Compound; Space group; System; Method; Remark; Result
4H-carborundum; -; (Hᵢ–P_Si) defect complex, 4H polytype, charge +1, spin 1/2, on the hexagonal site of Si, about C3v symmetry, nucleus: Si with 4 C at 1.86 to 1.93 Å, 2.65 Å from the atom with the most spin, mean of 3 alike; DD-PBE0 on HSE06 geometries; this charge is never the stable one; Voronoi spin population of the atom 0.034 electrons
diamond cubic elemental silicon; No. 227; (Zn_Si–C_Si) defect complex, charge -1, spin 1/2, about Cs symmetry, nucleus: Si with 3 Si at 2.34 to 2.36 Å and 1 Zn at 2.42 Å, 3.78 Å from the atom with the most spin; HSE; -; "Voronoi spin population of the atom 0.006 electrons; PAW-sphere s spin population of the atom -0.001 electrons; d-projected spin magnetization within the atom's PAW sphere 0.002 electrons"